Within HSE06 on r2SCAN+rVV10 geometries, a (001) BaTiO₃/BaSnO₃ perovskite SL (2 and 2 cation planes in turn, stress-free) (remark: not checked against measurements) is found to have a ΔE vs. 0.5 BaTiO₃ (perovskite) + 0.5 BaSnO₃ (perovskite) of 6.0 meV per formula unit.